Computed values

Au2 C2 Ir2 Ti3 (0001) surface (No. 164) by r2SCAN => surface energy 0.95 J/m2
K1 Nb8 O14 (0001) surface (No. 164) by the study of adsorption in HSE06+D4 (starting from r2SCAN's structures) => adsorption energy of CO by HSE06+D4 -1.61 eV
N1 Re2 W1 (No. 156) by r2SCAN => formation energy -0.17 eV/atom
Pt2InGa (Pmmn) by r2SCAN => magnetic moment 0.00 μB/atom
γ-tricalcium orthophosphate, Au interstitial by r2SCAN, against HSE06's band edges => defect's donor level, below the conduction-band bottom 2.87 eV, defect's acceptor level, above the valence-band top 4.61 eV, defect's deepest level, from the nearer band edge 2.87 eV
inverse perovskite Ba₃GeO (001) surface (No. 62) by r2SCAN+rVV10 => surface energy 0.63 J/m2
AgZn6AlTe2S6 (Fmm2) by r2SCAN => density 4.56 g/cm³, energy above competing phases 67 meV/atom, cohesive energy 3.14 eV/atom
Ba3 Cs1 Ge4 (No. 59) by r2SCAN => volume 34.7 Å³/atom